Relaxed structures from a DFT study of these cases:
- an O vacancy with added 2 Cl near the interface of amorphous SiO2 on amorphous InGaZnO4
- an O vacancy near the interface of amorphous SiO2 on amorphous InGaZnO4

They can include metastable forms and reference structures, such as a clean host or a free molecule. Learned potentials proposed many of the starting structures, and made any amorphous part.

A periodic cell (Cl2Ga20In20O149Si35Zn20, charge +4), relaxed in r2SCAN:
246
Lattice="11 0 0 0 11 0 0 0 26.3236" pbc="T T T"
Si 9.297 10.074 0.141
O 7.611 9.964 0.183
O 4.698 10.241 0.171
O 6.725 1.892 0.386
O 1.53 7.456 0.524
O 9.738 0.535 0.573
Zn 8.822 2.147 0.624
O 4.653 3.746 0.594
Zn 0.449 5.768 0.594
Ga 6.268 0.161 0.692
O 2.166 2.482 0.753
O 2.032 10.38 0.811
In 5.392 5.797 0.899
O 9.531 5.98 1.009
O 6.599 7.487 1.187
O 9.974 9.017 1.206
In 8.593 7.538 1.885
Ga 0.914 8.72 1.874
Zn 3.018 3.865 1.961
In 1.871 0.975 2.183
O 9.077 3.182 2.226
O 1.075 4.712 2.213
Zn 4.597 9.387 2.531
O 6.067 10.82 2.472
O 4.3 5.424 2.677
O 2.728 8.448 2.803
Ga 10.726 3.582 2.892
O 6.059 2.879 3.145
O 10.994 7.467 3.103
O 0.745 10.241 3.152
O 3.51 10.924 3.303
O 0.53 2.023 3.425
Zn 7.89 2.453 3.524
O 3.207 2.557 3.474
Ga 5.565 4.538 3.745
Zn 3.673 7.008 3.729
O 8.172 8.55 3.679
Zn 7.447 10.31 3.767
In 5.03 1.243 3.9
O 7.034 5.64 3.924
Zn 0.829 5.889 3.88
Ga 2.272 9.803 4.13
O 8.636 0.784 4.22
O 5.159 8.267 4.173
O 10.364 4.498 4.523
In 10.703 0.543 4.687
Zn 6.843 7.436 4.824
In 9.962 8.133 4.791
O 2.438 6.127 4.968
Ga 2.584 2.195 5.172
O 6.236 10.996 5.195
O 1.809 0.545 5.442
O 4.824 4.57 5.441
In 8.388 4.902 5.39
O 7.33 3.039 5.552
O 2.68 8.952 5.678
Zn 5.075 9.51 5.778
O 10.719 9.743 5.775
O 4.309 1.87 5.945
O 8.557 6.931 5.854
O 0.166 6.901 6.108
In 7.946 1.132 6.347
O 10.136 1.798 6.348
O 1.908 3.542 6.337
Zn 10.888 3.601 6.274
Ga 3.229 4.974 6.281
Ga 1.857 7.492 6.465
Ga 5.587 3.286 6.603
O 6.226 8.136 6.768
O 9.494 4.689 7.298
In 2.058 10.419 7.25
O 8.311 10.367 7.332
O 6.813 4.628 7.444
O 3.144 6.462 7.425
Ga 10.038 6.532 7.55
O 4.265 10.11 7.501
Zn 10.135 9.655 7.63
Ga 4.53 0.903 7.748
O 6.185 1.73 7.666
Zn 4.771 7.483 7.792
O 4.047 3.872 7.861
Ga 7.541 8.803 7.903
O 1.514 8.546 8.118
O 2.76 1.234 8.289
Zn 10.421 1.552 8.33
O 9.201 7.996 8.337
Ga 2.384 3.036 8.366
O 0.363 10.898 8.482
O 8.55 2.069 8.564
Ga 8.164 3.865 8.622
O 0.555 3.154 8.809
Cl 6.382 5.814 8.786
O 0.468 6.049 8.759
Ga 6.835 1.458 9.487
In 2.233 7.012 9.479
O 4.186 7.85 9.565
O 6.887 9.292 9.577
Ga 10.88 4.614 9.727
O 5.008 0.748 9.754
Zn 4.809 4.056 9.779
O 9.024 4.957 9.898
O 6.656 3.288 10.023
Zn 0.871 9.697 10.037
In 4.838 9.692 10.07
O 3.079 3.131 10.218
O 3.594 5.625 10.61
O 6.421 6.697 10.682
In 2.957 1.19 10.825
O 2.751 10.168 10.779
O 10.252 10.459 10.829
O 7.576 0.712 11.013
Ga 8.138 6.163 10.993
In 8.347 9.664 11.028
O 1.335 8.082 11.12
O 0.595 5.005 11.378
Ga 4.767 6.781 11.497
O 9.643 2.641 11.553
Zn 2.472 4.342 11.609
O 9.128 7.523 11.65
Ga 10.443 0.996 11.843
O 1.168 1.659 11.952
In 7.606 2.596 12.018
O 4.733 8.618 12.093
In 0.181 6.969 12.432
O 5.63 2.674 12.739
Zn 10.728 3.841 12.707
Cl 7.617 4.985 12.841
In 2.669 9.123 12.779
O 3.543 0.952 12.878
O 7.571 9.47 12.974
O 4.521 5.871 13.208
O 9.839 0.071 13.41
O 2.463 4.331 13.52
O 2.145 7.077 13.486
Si 4.938 1.424 13.575
Ga 5.73 9.187 13.638
O 5.901 0.129 13.672
O 10.348 5.533 13.706
Zn 8.536 7.929 13.674
O 10.448 8.457 13.776
O 1.311 10.37 13.85
Zn 7.863 0.186 13.987
In 1.779 1.612 14.009
Si 3.034 5.806 13.959
O 8.173 2.1 14.141
O 10.844 2.618 14.179
Si 10.77 9.972 14.21
O 6.563 7.705 14.44
In 5.209 4.073 14.503
O 4.019 9.269 14.559
O 4.549 2.183 14.939
Si 9.46 2.575 15.052
Si 9.803 5.507 15.236
O 8.63 6.666 15.372
O 3.454 5.702 15.54
O 9.151 4.076 15.564
O 6.432 5.191 15.562
Si 6.967 6.676 15.641
O 10.319 10.112 15.762
O 1.986 1.981 15.968
O 0.035 5.808 16.204
Si 4.022 9.694 16.152
O 9.709 1.612 16.316
O 5.367 10.571 16.316
O 7.857 10.842 16.446
O 2.72 10.536 16.576
Si 9.46 0.073 16.738
O 4.398 3.808 16.981
Si 3.538 5.179 17.103
O 6.618 7.332 17.066
O 4.199 8.43 17.118
Si 2.401 1.019 17.192
Si 6.473 0.224 17.274
O 6.238 1.827 17.355
O 2.049 4.958 17.667
Si 0.543 5.574 17.712
Si 4.918 2.591 17.937
Si 5.252 7.504 17.931
O 3.702 1.529 18.018
O 4.421 6.124 18.065
O 1.181 0.962 18.235
O 9.841 10.799 18.265
O 0.58 7.048 18.365
O 10.541 4.596 18.518
O 6.463 10.602 18.762
Si 10.85 0.758 19.119
O 10.012 2.122 19.331
O 5.761 8.126 19.335
O 5.324 3.199 19.374
O 2.615 8.126 19.686
Si 10.307 3.632 19.8
Si 1.156 7.426 19.814
Si 5.876 9.646 19.933
O 3.109 4.077 20.418
O 4.35 10.001 20.357
O 0.272 0.1 20.515
O 0.173 8.464 20.563
O 0.645 3.542 20.688
Si 4.689 3.92 20.666
O 9.102 4.192 20.75
O 1.311 6.068 20.665
O 5.257 5.423 20.89
Si 3.342 8.876 20.934
Si 1.763 4.594 21.121
O 6.739 9.784 21.284
Si 0.62 9.791 21.388
O 4.076 7.723 21.826
O 2.193 9.656 21.762
O 4.955 3.041 21.994
Si 5.018 6.442 22.122
Si 8.816 3.991 22.325
O 6.492 6.973 22.491
O 7.524 3.073 22.57
O 1.933 4.654 22.721
O 10.825 9.894 22.769
Si 6.735 10.394 22.803
O 6.057 0.859 22.853
O 8.921 8.064 22.897
Si 6.084 2.455 22.983
O 10.148 3.404 23.034
O 8.558 5.419 23.137
O 8.308 10.622 23.168
Si 7.872 6.911 23.276
O 4.375 5.572 23.365
Si 9.439 9.511 23.449
Si 2.934 5.026 23.914
O 6.037 9.424 23.879
O 5.732 2.891 24.513
Si 10.589 3.392 24.59
O 0.755 2.311 24.843
O 2.987 3.669 24.825
O 2.337 6.294 24.752
O 7.596 6.968 24.891
O 9.726 9.471 25.035
O 2.814 9.051 25.079
O 3.005 0.887 25.172
O 10.901 4.891 25.198
Si 2.265 2.34 25.448
O 9.165 3.132 25.376
In 8.705 5.253 25.6
In 6.16 8.44 25.637
Si 2.731 7.539 25.706
Si 3.114 10.428 25.913
Si 5.941 3.211 26.076
O 4.29 7.267 26.188
O 6.88 4.546 26.303

A periodic cell (Cl2Ga20In20O149Si35Zn20, charge +4), relaxed in r2SCAN:
246
Lattice="11 0 0 0 11 0 0 0 26.3236" pbc="T T T"
Si 9.286 10.053 0.125
O 7.599 9.944 0.16
O 4.681 10.229 0.196
O 6.723 1.886 0.417
O 1.51 7.461 0.518
O 9.716 0.516 0.56
Zn 8.829 2.137 0.634
O 4.643 3.743 0.61
Zn 0.456 5.763 0.551
Ga 6.265 0.148 0.669
O 2.162 2.48 0.751
O 2.023 10.377 0.829
In 5.381 5.789 0.901
O 9.541 5.978 1.005
O 6.594 7.476 1.186
O 9.958 9.008 1.206
In 8.587 7.511 1.905
Ga 0.879 8.726 1.862
Zn 3.02 3.872 1.955
In 1.903 0.985 2.191
O 9.089 3.253 2.179
O 1.102 4.751 2.187
Zn 4.619 9.37 2.486
O 6.084 10.819 2.457
O 4.305 5.439 2.691
O 2.739 8.432 2.768
Ga 10.744 3.625 2.852
O 6.063 2.933 3.118
O 10.973 7.512 3.139
O 0.741 10.243 3.172
O 0.526 2.052 3.349
O 3.553 10.9 3.334
O 3.209 2.53 3.44
Zn 7.9 2.552 3.493
Zn 7.58 10.385 3.648
Zn 3.651 7.002 3.74
O 8.146 8.565 3.659
Ga 5.592 4.585 3.755
In 5.064 1.276 3.856
O 7.069 5.671 3.919
Zn 0.842 5.931 3.855
O 8.691 0.895 4.105
Ga 2.297 9.762 4.072
O 5.142 8.273 4.181
O 10.4 4.541 4.491
In 10.727 0.601 4.641
Zn 6.858 7.455 4.844
In 9.925 8.201 4.817
O 2.421 6.132 4.988
O 6.421 0.106 5.128
Ga 2.617 2.219 5.171
O 1.762 0.609 5.445
In 8.439 4.91 5.391
O 7.377 3.062 5.507
O 4.858 4.579 5.453
Zn 5.285 9.644 5.59
O 2.324 8.98 5.672
O 10.069 9.974 5.81
O 4.335 1.842 5.895
O 8.546 6.926 5.881
O 0.106 7.012 6.137
Zn 10.963 3.688 6.248
In 8.044 1.142 6.285
O 10.169 1.88 6.292
O 1.96 3.567 6.317
Ga 3.273 5.005 6.319
Ga 1.802 7.465 6.517
Ga 5.579 3.225 6.566
O 6.311 8.339 6.754
O 4.222 10.088 7.179
In 2.063 10.479 7.226
O 9.563 4.724 7.316
O 6.889 4.585 7.413
O 3.16 6.544 7.403
O 6.239 1.741 7.583
Ga 9.989 6.595 7.561
Zn 4.58 7.992 7.582
Zn 9.987 9.868 7.744
Ga 4.664 0.772 7.79
O 4.101 3.906 7.864
O 7.992 10.652 7.917
Ga 7.495 8.82 8.085
O 1.615 8.626 8.238
Zn 10.578 1.696 8.261
Cl 6.196 5.878 8.273
O 9.224 8.132 8.295
O 2.91 1.195 8.372
O 0.389 10.977 8.44
O 8.7 2.093 8.509
Ga 2.556 3.024 8.46
Ga 8.136 3.81 8.723
O 0.719 3.225 8.836
O 0.469 6.17 8.773
Ga 7.17 1.054 9.23
O 4.316 7.834 9.435
In 2.357 7.015 9.511
O 5.307 0.415 9.585
Ga 10.886 4.688 9.652
O 6.767 3.14 9.938
Zn 5.03 4.153 9.918
O 8.999 4.992 9.881
O 6.982 8.809 9.873
Zn 0.975 9.597 9.972
O 3.306 3.072 10.291
In 5.003 9.502 10.345
O 3.465 5.654 10.741
O 10.378 10.312 10.806
O 7.737 0.5 10.929
In 3.01 1.114 10.852
O 6.194 5.854 10.923
O 2.926 10.082 10.877
Ga 7.975 6.022 11.06
O 1.397 8.034 11.185
In 8.505 9.475 11.158
O 0.544 4.926 11.359
O 9.653 2.51 11.491
Zn 2.407 4.226 11.591
O 9.042 7.338 11.717
Ga 10.504 0.889 11.789
In 7.604 2.405 11.848
Ga 4.755 6.502 11.783
O 1.203 1.617 11.886
O 4.777 8.35 12.209
In 0.22 6.85 12.428
O 5.691 2.53 12.647
Zn 10.615 3.774 12.659
In 2.658 8.977 12.844
O 3.538 0.987 12.928
Cl 7.811 4.711 12.973
O 7.616 9.336 13.095
O 9.847 10.967 13.334
O 4.487 5.513 13.379
O 2.321 4.092 13.536
O 2.193 6.838 13.474
Si 4.989 1.338 13.56
O 5.881 10.985 13.558
O 10.485 8.37 13.725
Ga 5.763 9.04 13.729
O 10.404 5.45 13.753
Zn 8.585 7.777 13.757
O 1.331 10.301 13.826
Zn 7.863 0.089 13.983
In 1.815 1.769 13.972
O 10.802 2.529 14.121
Si 2.957 5.523 14.062
O 8.149 1.982 14.153
Si 10.796 9.896 14.162
In 5.554 3.926 14.453
O 6.563 7.511 14.476
O 4.032 9.148 14.592
O 4.777 2.112 14.951
Si 9.45 2.465 15.039
Si 9.851 5.389 15.277
O 8.674 6.557 15.44
O 9.171 3.964 15.584
O 3.282 5.554 15.639
O 6.457 5.091 15.749
Si 7.009 6.571 15.736
O 10.29 10.008 15.704
O 2.069 1.927 15.956
O 0.091 5.662 16.237
Si 4.029 9.615 16.177
O 9.744 1.505 16.294
O 5.379 10.502 16.286
O 7.862 10.759 16.452
O 2.72 10.45 16.579
Si 9.472 10.97 16.714
O 4.378 3.692 17.059
O 6.648 7.292 17.123
Si 2.423 0.946 17.178
Si 3.516 5.051 17.175
O 4.226 8.375 17.167
Si 6.477 0.135 17.28
O 6.254 1.733 17.415
O 2.049 4.851 17.82
Si 0.549 5.474 17.768
O 3.723 1.395 18.043
Si 4.921 2.482 17.992
Si 5.259 7.419 17.971
O 4.431 6.038 18.07
O 1.177 0.924 18.194
O 9.872 10.703 18.238
O 0.549 6.97 18.375
O 10.505 4.52 18.548
O 6.452 10.473 18.748
Si 10.862 0.685 19.09
O 10.008 2.034 19.331
O 5.31 3.078 19.441
O 5.745 8.023 19.393
O 2.586 8.058 19.689
Si 10.285 3.543 19.82
Si 1.128 7.359 19.822
Si 5.859 9.56 19.947
O 4.331 9.927 20.355
O 0.306 0.03 20.48
O 3.091 4.012 20.451
O 0.147 8.399 20.573
O 0.621 3.475 20.713
Si 4.667 3.843 20.703
O 1.281 6.003 20.674
O 9.066 4.094 20.754
O 5.25 5.345 20.908
Si 3.321 8.805 20.933
Si 1.739 4.534 21.138
O 6.719 9.741 21.295
Si 0.61 9.731 21.381
O 4.055 7.654 21.823
O 2.176 9.579 21.774
O 4.913 2.991 22.051
Si 5.011 6.385 22.122
Si 8.789 3.934 22.334
O 6.482 6.931 22.483
O 7.493 3.029 22.603
O 1.912 4.624 22.738
O 10.796 9.873 22.748
Si 6.709 10.349 22.813
O 6.032 0.813 22.878
O 8.91 8.025 22.893
Si 6.057 2.408 23.019
O 10.128 3.358 23.037
O 8.547 5.377 23.122
O 8.279 10.576 23.185
Si 7.863 6.867 23.266
O 4.367 5.536 23.38
Si 9.423 9.474 23.444
Si 2.92 5.006 23.921
O 5.999 9.379 23.881
O 5.712 2.841 24.55
Si 10.576 3.368 24.588
O 0.745 2.291 24.847
O 2.979 3.654 24.835
O 2.328 6.28 24.76
O 7.59 6.93 24.883
O 9.726 9.438 25.029
O 2.801 9.046 25.086
O 2.996 0.872 25.179
O 10.889 4.872 25.183
O 9.152 3.113 25.377
Si 2.255 2.326 25.451
In 8.7 5.229 25.609
In 6.162 8.404 25.631
Si 2.72 7.532 25.707
Si 3.102 10.418 25.924
Si 5.932 3.197 26.1
O 4.277 7.259 26.195
O 6.869 4.535 26.309

A periodic cell (Cl2Ga20In20O149Si35Zn20, charge +4), relaxed in r2SCAN:
246
Lattice="11 0 0 0 11 0 0 0 26.3236" pbc="T T T"
O 6.849 4.558 0.025
Si 9.348 10.106 0.121
O 7.682 10.091 0.228
O 4.654 10.303 0.201
O 6.721 1.922 0.428
O 9.903 0.594 0.53
Zn 8.761 2.162 0.468
Zn 0.535 5.768 0.455
O 1.964 2.417 0.634
O 4.609 3.724 0.643
O 1.624 7.452 0.565
Ga 6.225 0.184 0.685
O 1.948 10.343 0.743
In 5.42 5.817 0.983
O 9.636 6.05 0.98
O 6.7 7.501 1.176
O 10.054 9.091 1.18
In 0.798 0.895 1.517
Zn 2.98 3.621 1.903
In 8.714 7.585 1.895
Ga 1.005 8.735 1.871
O 9.147 3.34 1.96
O 1.175 4.773 2.122
O 6.059 10.904 2.479
Ga 10.748 3.726 2.741
O 4.352 5.502 2.739
Zn 4.7 9.44 2.662
O 2.786 8.656 2.799
O 0.003 7.598 3.127
O 0.706 10.354 3.097
O 0.469 2.1 3.177
Zn 7.981 2.594 3.232
O 6.162 3.006 3.301
O 3.376 2.539 3.475
O 8.227 8.655 3.615
Zn 3.657 7.103 3.66
Zn 7.601 10.445 3.674
Zn 0.867 5.986 3.752
Ga 5.55 4.638 3.864
O 8.696 1.016 4.016
In 5.14 1.341 3.984
O 7.06 5.697 3.981
Ga 2.263 10.044 4.106
O 5.23 8.201 4.196
O 3.994 10.607 4.172
O 10.45 4.602 4.402
In 10.717 0.735 4.623
Zn 6.919 7.547 4.821
In 10.045 8.361 4.844
O 2.389 6.307 4.901
Ga 2.625 2.272 5.115
O 6.517 0.086 5.203
In 8.574 5.093 5.294
O 1.735 0.683 5.37
O 4.769 4.587 5.535
O 7.724 3.046 5.648
O 1.775 9.119 5.592
Zn 5.134 9.704 5.62
O 8.554 7.114 5.765
O 9.844 10.167 5.816
O 4.264 1.883 5.984
O 1.941 3.657 6.198
Zn 10.963 3.747 6.243
Ga 3.125 5.111 6.152
O 0.08 7.016 6.174
In 8.116 1.015 6.335
O 10.256 1.939 6.294
Ga 1.774 7.584 6.545
O 7.104 3.903 6.717
O 6.227 8.403 6.736
Ga 5.287 3.233 6.811
O 9.54 4.821 7.243
O 4.078 10.086 7.227
In 1.991 10.535 7.221
O 3.105 6.531 7.359
O 6.15 1.653 7.608
Ga 10.027 6.639 7.644
Zn 4.849 7.433 7.732
Zn 9.946 9.906 7.785
Ga 4.584 0.71 7.877
O 7.961 10.63 8.002
O 4.094 3.981 8.06
Ga 7.447 8.804 8.087
Cl 6.722 5.978 8.184
O 1.542 8.634 8.236
Zn 10.576 1.741 8.274
O 9.2 8.165 8.291
O 0.354 0.006 8.447
O 2.844 1.249 8.416
O 8.681 2.106 8.425
Ga 8.085 3.859 8.529
Ga 2.562 3.066 8.629
O 0.717 3.281 8.828
O 0.409 6.17 8.857
Ga 7.124 1.13 9.224
In 2.262 7.053 9.524
O 4.238 7.777 9.479
O 5.175 0.446 9.701
Ga 10.834 4.666 9.717
O 6.773 3.115 9.841
O 8.969 4.894 9.863
O 6.903 8.793 9.866
Zn 5.064 4.155 9.954
Zn 0.956 9.646 10.015
In 4.917 9.48 10.303
O 3.317 3.08 10.41
O 3.295 5.697 10.776
O 10.324 10.327 10.806
O 7.687 0.523 10.901
In 3.069 1.096 10.91
O 6.063 5.713 10.885
Ga 7.861 6.008 10.896
O 2.855 10.069 10.901
In 8.447 9.485 11.109
O 1.319 8.051 11.21
O 0.497 4.908 11.408
O 9.653 2.495 11.491
O 8.915 7.307 11.638
Zn 2.364 4.234 11.656
Ga 4.662 6.525 11.703
Ga 10.505 0.878 11.813
In 7.599 2.431 11.805
O 1.208 1.597 11.908
O 4.74 8.356 12.197
In 0.168 6.846 12.434
O 5.676 2.519 12.595
Zn 10.545 3.777 12.684
Cl 7.766 4.735 12.922
In 2.616 8.958 12.868
O 3.533 0.981 12.993
O 7.571 9.352 13.044
O 4.441 5.554 13.344
O 9.819 10.977 13.355
O 2.134 6.851 13.511
O 5.876 0.004 13.605
Si 4.997 1.367 13.58
O 2.299 4.107 13.594
O 10.34 5.454 13.749
Zn 8.493 7.744 13.68
O 10.377 8.362 13.688
Ga 5.731 9.056 13.71
O 1.278 10.25 13.84
Zn 7.849 0.105 13.937
In 1.802 1.814 13.986
O 8.131 2 14.138
O 10.779 2.54 14.134
Si 2.937 5.551 14.084
Si 10.739 9.869 14.166
In 5.573 3.994 14.363
O 6.556 7.541 14.472
O 4.021 9.154 14.601
O 4.823 2.193 14.943
Si 9.421 2.468 15.045
Si 9.812 5.399 15.282
O 8.643 6.564 15.444
O 9.143 3.968 15.594
O 6.404 5.13 15.741
O 3.301 5.597 15.651
Si 6.986 6.596 15.742
O 10.238 9.975 15.709
O 2.083 1.948 15.961
O 0.078 5.686 16.207
Si 4.016 9.629 16.185
O 9.724 1.491 16.284
O 5.349 10.535 16.311
O 7.834 10.765 16.478
O 2.7 10.46 16.577
Si 9.444 10.959 16.718
O 4.348 3.708 17.095
O 6.635 7.324 17.128
Si 2.421 0.957 17.18
Si 3.517 5.081 17.185
O 4.213 8.395 17.183
Si 6.456 0.157 17.302
O 6.242 1.756 17.442
Si 0.535 5.509 17.741
O 2.038 4.904 17.814
Si 4.904 2.499 18.01
Si 5.252 7.444 17.985
O 3.716 1.397 18.053
O 4.433 6.06 18.092
O 1.167 0.941 18.183
O 9.869 10.707 18.239
O 0.511 7.003 18.356
O 10.49 4.542 18.499
O 6.439 10.498 18.774
Si 10.852 0.707 19.076
O 9.998 2.057 19.297
O 5.742 8.045 19.409
O 5.281 3.087 19.469
O 2.555 8.077 19.671
Si 10.27 3.57 19.772
Si 1.087 7.399 19.801
Si 5.84 9.583 19.965
O 4.304 9.942 20.347
O 0.302 0.08 20.478
O 3.084 4.114 20.462
O 0.114 8.454 20.541
O 0.611 3.52 20.666
Si 4.653 3.882 20.716
O 9.025 4.117 20.672
O 1.219 6.054 20.678
O 5.296 5.361 20.929
Si 3.297 8.815 20.916
Si 1.704 4.591 21.126
O 6.673 9.764 21.331
Si 0.598 9.77 21.362
O 4.029 7.659 21.804
O 2.158 9.591 21.763
O 4.857 3.022 22.071
Si 5.003 6.411 22.124
Si 8.747 3.986 22.253
O 6.442 6.999 22.544
O 7.448 3.09 22.552
O 1.865 4.668 22.734
O 10.796 9.91 22.736
Si 6.705 10.401 22.835
O 6.014 0.858 22.896
O 10.102 3.411 22.928
O 8.882 8.09 22.891
Si 6.032 2.455 23.013
O 8.538 5.433 23.016
O 8.284 10.654 23.153
Si 7.866 6.898 23.251
O 4.341 5.548 23.363
Si 9.411 9.539 23.415
Si 2.902 5.01 23.904
O 6.045 9.458 23.962
Si 10.533 3.402 24.479
O 5.714 2.887 24.556
O 0.685 2.282 24.703
O 2.96 3.632 24.789
O 2.351 6.26 24.809
O 7.644 6.923 24.88
O 9.725 9.525 25.006
O 2.933 0.854 25.109
O 10.879 4.862 25.143
O 2.868 9.025 25.076
O 9.086 3.134 25.226
Si 2.187 2.312 25.336
In 6.234 8.399 25.644
In 8.716 5.236 25.661
Si 2.799 7.523 25.72
Si 3.101 10.425 25.892
Si 5.901 3.231 26.111
O 4.36 7.253 26.188

A periodic cell (Cl2Ga20In20O149Si35Zn20), relaxed in r2SCAN:
246
Lattice="11 0 0 0 11 0 0 0 26.3236" pbc="T T T"
Si 9.322 10.044 0.107
O 4.783 10.287 0.053
O 7.634 9.954 0.227
O 9.797 0.529 0.308
O 6.771 1.878 0.412
O 1.593 7.49 0.519
Zn 8.893 2.119 0.604
O 4.675 3.722 0.568
Zn 0.489 5.806 0.577
Ga 6.297 0.154 0.737
O 2.188 2.511 0.742
O 2.133 10.437 0.811
In 5.444 5.778 0.889
O 9.587 6.038 0.988
O 6.707 7.425 1.135
O 10.039 9.06 1.203
In 8.68 7.569 1.931
Ga 0.963 8.759 1.908
Zn 3.033 3.912 1.97
In 1.922 1.022 2.206
O 9.111 3.233 2.154
O 1.109 4.76 2.183
O 6.061 10.834 2.502
O 4.342 5.45 2.644
Zn 4.619 9.443 2.718
O 2.727 8.513 2.849
Ga 10.739 3.64 2.857
O 6.054 2.916 3.138
O 10.992 7.503 3.082
O 0.769 10.306 3.131
O 3.523 10.991 3.346
O 0.513 2.064 3.369
O 3.187 2.601 3.443
Zn 7.909 2.546 3.469
Ga 5.628 4.594 3.744
Zn 3.719 7.045 3.715
O 8.213 8.633 3.651
O 7.097 5.707 3.838
Zn 0.844 5.941 3.893
Zn 7.437 10.361 3.864
In 5.055 1.293 3.978
O 8.615 0.882 4.215
O 5.178 8.281 4.236
Ga 2.254 9.905 4.191
O 10.41 4.566 4.484
In 10.682 0.656 4.696
Zn 6.882 7.495 4.827
In 9.996 8.213 4.788
O 2.466 6.199 4.905
Ga 2.583 2.289 5.165
O 6.192 0.001 5.259
In 8.463 5.029 5.344
O 1.806 0.634 5.429
O 4.861 4.728 5.415
O 7.362 3.233 5.525
O 2.758 9.073 5.718
O 10.787 9.829 5.711
O 8.604 7.034 5.814
O 4.312 2.034 5.888
Zn 5.059 9.43 5.948
O 0.234 7.002 6.102
In 7.948 1.304 6.338
O 10.121 1.919 6.334
O 1.906 3.656 6.282
Zn 10.89 3.705 6.341
Ga 3.236 5.079 6.254
Ga 1.933 7.594 6.474
Ga 5.723 3.607 6.667
O 6.295 8.103 6.872
O 8.363 10.491 7.222
O 9.489 4.842 7.26
In 2.085 10.563 7.303
O 3.086 6.485 7.418
O 4.3 10.343 7.532
Ga 4.538 1.169 7.635
O 6.22 1.962 7.587
O 6.659 4.971 7.644
Ga 10.118 6.639 7.563
Zn 10.183 9.777 7.567
O 4.067 3.992 7.823
Ga 7.608 8.946 7.859
O 1.522 8.671 8.102
O 2.755 1.424 8.187
Zn 5.727 6.739 8.161
Ga 2.389 3.205 8.348
O 9.266 8.128 8.289
O 0.338 0.045 8.424
Zn 10.366 1.689 8.375
O 8.517 2.31 8.545
Ga 8.038 4.131 8.616
O 0.553 3.307 8.738
O 0.481 6.199 8.839
O 4.422 7.931 9.259
In 2.36 7.167 9.375
Ga 6.829 1.685 9.462
O 6.968 9.467 9.513
O 5.025 1.003 9.628
Zn 4.872 4.243 9.704
In 4.849 9.91 9.698
Ga 10.931 4.714 9.773
O 9.086 5.046 9.865
O 6.642 3.486 10.038
Zn 0.837 9.812 10.012
O 6.553 6.584 10.082
O 3.091 3.289 10.168
O 3.752 5.804 10.422
O 2.72 10.345 10.38
In 2.995 1.342 10.754
Ga 8.17 6.306 10.845
Ga 4.989 7.179 10.93
O 10.335 10.666 10.893
O 7.544 0.86 10.963
In 8.416 9.881 10.966
O 1.522 8.17 11.181
O 0.725 5.017 11.405
Zn 2.65 4.634 11.525
O 9.776 2.678 11.638
O 9.219 7.573 11.588
O 4.806 8.992 11.739
In 7.726 2.636 12.063
Ga 10.603 1.074 12.154
O 1.387 1.683 12.157
In 0.27 6.979 12.435
O 3.834 0.536 12.515
In 2.81 9.507 12.496
Cl 7.583 5.039 12.667
O 7.495 9.386 12.762
O 5.747 2.496 12.876
Zn 10.881 3.843 12.862
Cl 5.034 6.644 13.073
O 3.516 4.378 13.224
O 9.756 10.821 13.417
Si 4.94 1.19 13.49
Ga 5.745 9.049 13.5
O 1.971 6.562 13.578
Zn 8.567 7.951 13.584
O 10.19 5.551 13.65
O 1.317 10.288 13.775
Zn 7.856 0.042 13.944
O 10.457 8.326 13.887
O 5.932 10.995 13.919
O 10.691 2.126 14.073
O 8.094 1.978 14.172
Si 2.438 5.184 14.211
Si 10.822 9.862 14.228
In 1.878 1.914 14.265
O 1.348 4.004 14.33
O 4.026 9.184 14.435
In 5.129 3.877 14.456
O 4.1 1.961 14.675
O 6.87 7.909 14.695
Si 9.419 2.371 15.042
Si 9.824 5.39 15.21
O 6.311 5.193 15.365
O 9.27 3.906 15.495
O 3.348 5.382 15.581
O 8.658 6.447 15.594
Si 7.029 6.591 15.67
O 10.439 10.07 15.803
Si 4.019 9.461 16.051
O 0.082 5.665 16.181
O 1.702 1.675 16.257
O 9.577 1.506 16.397
O 5.349 10.298 16.411
O 7.881 10.619 16.469
O 2.74 10.27 16.596
Si 9.472 10.94 16.753
O 4.183 8.101 16.906
O 4.386 3.564 16.983
Si 3.497 4.93 17.137
Si 6.489 0.011 17.25
O 6.612 7.035 17.169
Si 2.362 0.695 17.307
O 6.207 1.619 17.291
O 2.017 4.724 17.75
Si 0.536 5.409 17.689
Si 4.895 2.342 17.942
Si 5.191 7.29 17.88
O 3.709 1.268 18.051
O 4.359 5.907 18.091
O 0.599 6.893 18.335
O 9.831 10.645 18.289
O 1.323 0.458 18.531
O 10.494 4.481 18.511
O 6.52 10.484 18.78
Si 10.866 0.514 19.197
O 10.159 1.965 19.295
O 5.626 8.031 19.267
O 5.317 2.988 19.369
O 2.614 8.111 19.578
Si 1.214 7.312 19.749
Si 10.325 3.484 19.773
Si 5.862 9.525 19.896
O 4.358 9.951 20.344
O 3.119 3.815 20.492
O 1.515 5.97 20.581
O 0.203 8.273 20.567
O 0.636 3.502 20.696
Si 4.712 3.738 20.663
O 9.079 3.967 20.709
O 0.024 10.898 20.674
O 5.213 5.276 20.826
Si 3.339 8.811 20.857
Si 1.805 4.491 21.121
O 6.732 9.63 21.246
Si 0.589 9.597 21.434
O 4.056 7.62 21.717
O 2.189 9.569 21.702
O 5.054 2.911 22
Si 4.999 6.34 22.032
Si 8.841 3.857 22.306
O 6.479 6.86 22.364
O 7.606 2.876 22.601
O 1.917 4.645 22.719
O 8.894 7.911 22.83
Si 6.801 10.251 22.76
O 6.11 0.713 22.873
O 10.907 9.574 22.879
Si 6.151 2.312 23.016
O 10.207 3.379 23.017
O 8.511 5.301 23.018
O 8.393 10.484 23.041
Si 7.826 6.774 23.208
O 4.37 5.51 23.3
Si 9.436 9.321 23.443
O 6.149 9.26 23.833
Si 2.927 5.036 23.904
O 5.774 2.788 24.523
Si 10.61 3.421 24.591
O 2.388 6.345 24.71
O 0.778 2.334 24.836
O 3.001 3.693 24.818
O 7.545 6.834 24.811
O 9.593 9.257 25.038
O 3.032 0.92 25.135
O 2.866 9.082 25.071
O 10.943 4.919 25.171
O 9.177 3.157 25.34
Si 2.283 2.36 25.449
In 8.736 5.244 25.651
Si 2.786 7.57 25.702
In 6.235 8.424 25.66
Si 3.183 10.467 25.898
Si 5.972 3.172 26.086
O 4.34 7.266 26.173
O 6.899 4.513 26.279
